According to r2SCAN+rVV10, a (011̄2)-oriented surface of rhombohedral Sc₄Ba₃O₉ [No. 148] has a valence band maximum below the vacuum level of 4.35 eV.
According to r2SCAN+rVV10, a (101̄0)-oriented surface of trigonal tellurium [No. 152] has a valence band maximum below the vacuum level of 4.94 eV. As measured, Te (P3121) has an ionisation energy of 4.9 eV (photoemission threshold).
At the r2SCAN meta-GGA level, a (120)-oriented surface of orthorhombic GaInSb₂ [No. 33] shows a valence band maximum below the vacuum level of 4.72 eV.
According to r2SCAN meta-GGA, the (010) surface of kyanite (Al2SiO5) [P-1] has a valence band maximum below the vacuum level of 7.46 eV.
At the r2SCAN meta-GGA level, the (10-10) surface of NaSr5Mn6O18 [P63] shows a valence band maximum below the vacuum level of 5.60 eV.
According to r2SCAN meta-GGA, a (100)-oriented surface of tetragonal GaSeI [No. 88] has a valence band maximum below the vacuum level of 6.61 eV.
According to r2SCAN meta-GGA, a (010)-oriented surface of monoclinic SnGa₂ZnN₄ [No. 7] has a valence band maximum below the vacuum level of 5.72 eV.
According to r2SCAN meta-GGA, the (110) surface of Tl3TaS4 [I-43m] has a valence band maximum below the vacuum level of 5.68 eV.
According to r2SCAN meta-GGA, a (100)-oriented surface of tetragonal CALYO [No. 107] has a valence band maximum below the vacuum level of 5.00 eV.
At the r2SCAN+rVV10 level, a (010)-oriented surface of monoclinic Sc₂RbCsO₄ [No. 7] shows a valence band maximum below the vacuum level of 3.85 eV.
At the r2SCAN+rVV10 level, a (0001)-oriented surface of rhombohedral GeSbSe₂Br [No. 166] shows a valence band maximum below the vacuum level of 5.81 eV.
At the r2SCAN meta-GGA level, a (111)-oriented surface of monoclinic BeNa₂SiSe₄ [No. 15] shows a valence band maximum below the vacuum level of 4.94 eV.
According to r2SCAN+rVV10, the (010) surface of SiTe [Cmc21] has a valence band maximum below the vacuum level of 4.81 eV.
According to r2SCAN meta-GGA, a (201̄)-oriented surface of monoclinic PdLa₄O₇ [No. 12] has a valence band maximum below the vacuum level of 4.41 eV.
According to r2SCAN meta-GGA, a (100)-oriented surface of anhydrite (calcium sulfate) has a valence band maximum below the vacuum level of 7.75 eV.
According to r2SCAN meta-GGA, the (0001) surface of Ba5NiBi3 [P63/mcm] has a valence band maximum below the vacuum level of 2.70 eV.
At the r2SCAN+U level, a (110)-oriented surface of tetragonal HfNiLi₂O₄ [No. 91] shows a valence band maximum below the vacuum level of 5.36 eV.
At the r2SCAN+rVV10 level, a (0001)-oriented surface of rhombohedral PbZnCaAs₂ [No. 166] shows a valence band maximum below the vacuum level of 3.76 eV.
According to r2SCAN meta-GGA, a (010)-oriented surface of monoclinic BiSbO₃ [No. 14] has a valence band maximum below the vacuum level of 5.51 eV.
At the r2SCAN+U level, a (100)-oriented surface of cubic barium iron tantalate [No. 225] shows a valence band maximum below the vacuum level of 4.15 eV.
At the r2SCAN+U+rVV10 level, a (100)-oriented surface of orthorhombic cesium ditungstate [No. 18] shows a valence band maximum below the vacuum level of 4.86 eV.
According to DFT (PBEsol), a (110)-oriented surface of monoclinic V₃In₂MgAgO₁₂ [No. 15] has a valence band maximum below the vacuum level of 6.44 eV.
At the r2SCAN meta-GGA level, the (102) surface of Cd2SiSeF6 [I-42d] shows a valence band maximum below the vacuum level of 7.79 eV.
At the r2SCAN meta-GGA level, a (010)-oriented surface of monoclinic Al₄ScRbCTeSe₅ [No. 8] shows a valence band maximum below the vacuum level of 5.69 eV.
According to r2SCAN+U+rVV10, a (001)-oriented surface of orthorhombic MnP₄O₁₁ [No. 67] has a valence band maximum below the vacuum level of 5.81 eV.
At the r2SCAN+U+rVV10 level, a (010)-oriented surface of orthorhombic TiVO₅H [No. 62] shows a valence band maximum below the vacuum level of 8.11 eV.
At the r2SCAN meta-GGA level, the (110) surface of AgCuI2 [I-42d] shows a valence band maximum below the vacuum level of 5.47 eV.
At the r2SCAN+rVV10 level, a (100)-oriented surface of orthorhombic Hf₂ScCd₂NaS₈ [No. 17] shows a valence band maximum below the vacuum level of 5.59 eV.
According to r2SCAN meta-GGA, a (001)-oriented surface of triclinic tricalcium phosphate [No. 2] has a valence band maximum below the vacuum level of 7.03 eV.
At the r2SCAN meta-GGA level, the (101) surface of Nd6O7Se2 [P2/m] (remark: 4f levels left out) shows a valence band maximum below the vacuum level of 4.56 eV.
According to r2SCAN+rVV10, the (100) surface of CaSnTe2 [I41/amd] has a valence band maximum below the vacuum level of 4.43 eV.
According to r2SCAN meta-GGA, a (001)-oriented surface of orthorhombic VTiNaO₄ [No. 62] has a valence band maximum below the vacuum level of 3.91 eV.